r2SCAN run on As_Al near the Al2O3/cation-terminated In0.5Ga0.5As(001) interface, 3.2 Å into the amorphous Al2O3 from interface 1, the upper cation-terminated (001) face of In0.5Ga0.5As against Al2O3, at a site bonded to 4 O (remark: one site in one model; one charge is only metastable; the same calculation in HSE06 missed its lab check) finished: trap energy ET − EV for the +2/+1 transition, with respect to the In0.5Ga0.5As valence band = 0.60 eV